DFT results

rev-vdW-DF2 predicts that cyclo[C(CH3)(SiH3)CHCHCHCH] adsorbed on Sc/Si-terminated ScSi(010) (axes c < a < b) (remark: the program warned about an electronic state) has a shortest bond from adsorbate Si to surface Sc of 2.73 Å, a shortest bond from adsorbate H to surface Sc of 1.99 Å, a shortest bond from adsorbate C to surface Sc of 2.62 Å, a longest C-C bond length within the adsorbate of 1.56 Å, a C-Si bond length within the adsorbate of 1.97 Å and a longest Si-H bond length within the adsorbate of 1.71 Å.